{"compound": "amorphous tantalum lanthanum oxide (Ta0.87La0.13O2.37)", "method": "r2SCAN with HSE06's shift", "remark": "a learned potential made the glass", "calculated Tauc gap [eV]": 4.73, "refractive index at 633 nm": 2.067}
{"compound": "a-S-Te-Sb-Ge (32 at.% Te, 15 at.% Sb and 9 at.% Ge, balance S)", "method": "r2SCAN with HSE06's shift", "remark": "a learned potential made the glass; this method failed a lab check: Tauc gap, between like materials", "calculated Tauc gap [eV]": 0.994}
{"compound": "amorphous Ge47Te37Se16", "method": "r2SCAN with HSE06's shift", "remark": "a learned potential made the glass; this method failed a lab check: Tauc gap, between like materials", "calculated Tauc gap [eV]": 0.552}
{"compound": "amorphous hafnium aluminum zirconium titanium oxide (Al/(Hf+Al+Zr+Ti) = 0.19, Zr/(Hf+Al+Zr+Ti) = 0.16, Ti/(Hf+Al+Zr+Ti) = 0.05)", "method": "r2SCAN with HSE06's shift", "remark": "a learned potential made the glass", "calculated Tauc gap [eV]": 4.81, "refractive index at 633 nm": 2.049}
{"compound": "a-Ge-As-Se-S (26 at.% As, 20 at.% Se and 13 at.% S, balance Ge)", "method": "r2SCAN with HSE06's shift", "remark": "a learned potential made the glass; this method failed a lab check: Tauc gap, between like materials", "calculated Tauc gap [eV]": 0.828}
{"compound": "amorphous Hf59Si23Y18 oxynitride with 24% N", "method": "r2SCAN with HSE06's shift", "remark": "a learned potential made the glass", "calculated Tauc gap [eV]": 4.20, "refractive index at 633 nm": 2.103}
{"compound": "amorphous Hf94Zr6 oxynitride with 47% N", "method": "r2SCAN with HSE06's shift", "remark": "a learned potential made the glass", "calculated Tauc gap [eV]": 3.07, "refractive index at 633 nm": 2.468}
{"compound": "a-HfYON (18.5 at.% Hf, 18.5 at.% Y, 59.9 at.% O and 3.2 at.% N)", "method": "r2SCAN with HSE06's shift", "remark": "a learned potential made the glass", "calculated Tauc gap [eV]": 4.84, "refractive index at 633 nm": 2.058}